Crystal & Functional & Modulus of rigidity (Hill average) [GPa] & Young's modulus E in the Hill approximation [GPa] & Elastic constant C11 [GPa] & Elastic constant C12 [GPa] & Elastic constant C13 [GPa] & Elastic constant C33 [GPa] & experiment \\
\hline
4H-Ag & PET-OMat-S (machine-learned potential) & 25.59 & 70.00 & 123.2 & 75.31 & 64.93 & 135.0 & Ag (Fm-3m): Young's modulus 79 GPa (polycrystal, 291 K, worked, static or longitudinal vibrations); Ag (fcc, Fm-3m): shear modulus 28 GPa \\